compound, space group, method, remark, formation energy per atom [eV/atom], measured
tetragonal Ti2Rh3, No. 139, HSE06, doubtful: it includes the strain energy of another functional's geometry, -0.92, -
orthorhombic Ni2Zr2Ge3, No. 63, PBEsol, -, -0.70, -
cubic Ti4Cu2O, No. 227, SevenNet-l3i5 (machine-learned potential), -, -0.91, -
monoclinic ordered Bi2Se0.5Te2.5, No. 12, SevenNet-0 (machine-learned potential), -, -0.26, -
orthorhombic Ti5WGe2Si2, No. 65, HSE06, doubtful: it includes the strain energy of another functional's geometry, -0.39, -
La2Ir2Ga3, C2/m, PBEsol, -, -0.71, -
cubic Ta3Ag, No. 223, BEEF-vdW, doubtful: it includes the strain energy of another functional's geometry, 0.32, -
monoclinic ordered Rb2Te0.5S0.5Se2, No. 8, HSE06, -, -0.88, -
Zr2Ti3N5, Immm, PBEsol, -, -1.86, -
beta-strontium orthosilicate, -, PBEsol, -, -3.13, formation enthalpy = -2329 kJ/mol (monoclinic)
orthorhombic Co3PdNi, No. 63, SevenNet-0 (machine-learned potential), -, 0.05, -
monoclinic ordered Hg0.4Zn0.6Te, No. 8, LDA, doubtful: it includes the strain energy of another functional's geometry, -0.29, -